| formula | system | theory | remark | Hf-177 isotropic HFCC [MHz] | ¹⁷⁷Hf anisotropic hyperfine parameter b (A∥ = a + 2b) [MHz] |
|---|---|---|---|---|---|
| m-HfO<sub>2</sub> | substitutional Ti impurity at the Hf site, charge +1, spin 1/2, about C1 symmetry, nucleus: Hf with 7 O at 2.03 to 2.27 Å, 2.27 Å from the atom with the most spin | DD-PBE0 on HSE06 geometries | hardly checked against measurements for such a metal; the isotropic part lacks core polarization | -12.1 | -0.58 |